DFT results

formula & space group & system & method & valence band maximum below the vacuum level [eV] \\
\hline
orthorhombic YSc$_{2}$In$_{2}$N$_{5}$ & Imm2 & (010) slab, 4.6 Å thick layer & PBE & 3.71 \\